Calculated properties

N on O's site near the interface of amorphous Al2O3 on ZnO(11-20), 2.3 Å into the ZnO from interface 1
functional: TASK
remark: one site in one model; shallow levels aren't counted
equilibrium charge state with EF = E_VBM of ZnO: 2 e
stable charge state at the CBM of ZnO: -1 e